Calculated properties

## threefold-coordinated oxygen vacancy adjacent to La in HfO2 at Δμ(O) = −3.8 eV
r2SCAN (Freysoldt) results
structural relaxation energy associated with the first electron: 0.901 eV
optical ionisation energy of the first captured electron: 2.58 eV
binding energy: 1.16 eV